compound & system & method & remark & result \\
\hline
bare TiN(100) & reaction Co(CO)3(NO) → Co(CO)2(NO)* + CO*, 1.16 nm² cell, gas at 10 Pa & transition-state theory on optB88-vdW//r2SCAN+rVV10 & r2SCAN+rVV10 missed its lab check on sticking probabilities; a structure isn't fully relaxed; from a constrained structure, not a true saddle; its electronic state is in doubt; the adsorbed molecule has a nearly broken bond; the product can fall back, so it assumes a further step that takes 1 s; with estimated vibrations & log10(r_net / s⁻¹) per site at 150 °C, competing reactions neglected -1.0; log10(r_net / s⁻¹) per site at 250 °C, competing reactions neglected -0.7; log10(r_net / s⁻¹) per site at 350 °C, competing reactions neglected -0.5; log10(r_net / s⁻¹) per site at 450 °C, competing reactions neglected -1.0 \\
a-HfO2 slab with 6.7 surface OH per nm² & reaction O-H* + Hf(NMe2)4 → O-Hf(NMe2)3* + HNMe2 (Hf(NMe2)4 = tetrakis(dimethylamido)hafnium) at a full inhibitor layer of benzoic acid (bound by PhCOOH + OH* → C7H5O2* + H2O; 5.0 per nm²), 1.19 nm² cell, gas at 10 Pa & transition-state theory on HSE06-D3(BJ)//r2SCAN+rVV10 & not checked against measurements; from a constrained structure, not a true saddle; one patch of a glass that a learned potential made; the final products' energy is unknown; with estimated vibrations & log10(r_net / s⁻¹) per site at 150 °C, competing reactions neglected -107.2; log10(r_net / s⁻¹) per site at 250 °C, competing reactions neglected -87.8; log10(r_net / s⁻¹) per site at 350 °C, competing reactions neglected -74.5 \\
clean (111) surface of copper & reaction Ru(EtCp)2 → C14H17Ru* + H* (by C-H scission; Ru(EtCp)2 = bis(ethylcyclopentadienyl)ruthenium) at a full inhibitor layer of butyltrihydroxysilane (bound by Si(nBu)(OH)3 → SiC4H11O3* + ½ H2; 5.4 per nm²), 1.48 nm² cell, gas at 10 Pa & transition-state theory on r2SCAN+rVV10 & not checked against measurements; a surface atom is drawn up, over an unknown barrier; from a constrained structure, not a true saddle; the final products' energy is unknown; the reference layer relaxed to a lower form; with estimated vibrations & log10(r_net / s⁻¹) per site at 150 °C, competing reactions neglected -41.2; log10(r_net / s⁻¹) per site at 250 °C, competing reactions neglected -33.4; log10(r_net / s⁻¹) per site at 350 °C, competing reactions neglected -28.1 \\
dried non-crystalline SiO2 featuring exposed, strained Si sites and free OH groups at an areal density of 1.4 nm⁻² & reaction O-H* + HfCl4 → O-HfCl3* + HCl, 1.45 nm² cell, gas at 10 Pa & transition-state theory on HSE06-D3(BJ)//r2SCAN+rVV10 & r2SCAN+rVV10 missed its lab check on sticking probabilities; a lower path may exist; one patch of a glass that a learned potential made; the slab has a lower form; with estimated vibrations & log10(r_net / s⁻¹) per site at 150 °C, competing reactions neglected 2.4; log10(r_net / s⁻¹) per site at 250 °C, competing reactions neglected 3.3; log10(r_net / s⁻¹) per site at 350 °C, competing reactions neglected 2.8; log10(r_net / s⁻¹) per site at 450 °C, competing reactions neglected 2.4 \\
clean (0001) surface of ruthenium & reaction Hf(NMe2)4 → C8H23HfN4* + H* (by C-H scission; Hf(NMe2)4 = tetrakis(dimethylamido)hafnium) at a full inhibitor layer of (dimethylamino)dimethyl(octyl)silane (bound by SiMe2(nOct)(NMe2) → SiC12H28N* + ½ H2; 1.9 per nm²), less one molecule per cell,, 1.57 nm² cell, gas at 10 Pa & transition-state theory on optB88-vdW//r2SCAN+rVV10 & not checked against measurements; an unconfirmed saddle; assumes that the H is carried off; the inhibitors move aside, over an unknown barrier; the reference layer relaxed to a lower form; with estimated vibrations & log10(r_net / s⁻¹) per site at 150 °C, competing reactions neglected 0.4; log10(r_net / s⁻¹) per site at 250 °C, competing reactions neglected -1.0; log10(r_net / s⁻¹) per site at 350 °C, competing reactions neglected -1.8 \\
bare W(110) & reaction Ta(NtBu)(NMe2)3 → Ta(NtBu)(NMe2)2* + NMe2* (Ta(NtBu)(NMe2)3 = (tert-butylimido)tris(dimethylamido)tantalum) at a full inhibitor layer of butanethiol (bound by BuSH → C4H9S* + ½ H2; 6.1 per nm²), less one molecule per cell,, 1.48 nm² cell, gas at 10 Pa & transition-state theory on optB88-vdW//r2SCAN+rVV10 & not checked against measurements; from a constrained structure, not a true saddle; the final products' energy is unknown; the reference layer relaxed to a lower form; with estimated vibrations & log10(r_net / s⁻¹) per site at 150 °C, competing reactions neglected -67.6; log10(r_net / s⁻¹) per site at 250 °C, competing reactions neglected -56.0; log10(r_net / s⁻¹) per site at 350 °C, competing reactions neglected -48.1 \\
clean (111) surface of platinum & reaction C6H17N2Si* + H2O → SiMe2(NMe2)2 + OH* at a full inhibitor layer of bis(dimethylamino)dimethylsilane (bound by SiMe2(NMe2)2 → SiC6H17N2* + ½ H2; 1.2 per nm²), 1.67 nm² cell, gas at 10 Pa & transition-state theory on r2SCAN+rVV10 & this method missed its lab check on layers' densities and losses; the loss may only thin the layer & log10(r_net / s⁻¹) per site at 150 °C, competing reactions neglected -13.6; log10(r_net / s⁻¹) per site at 250 °C, competing reactions neglected -9.5; log10(r_net / s⁻¹) per site at 350 °C, competing reactions neglected -7.6; log10(r_net / s⁻¹) per site at 450 °C, competing reactions neglected -6.3 \\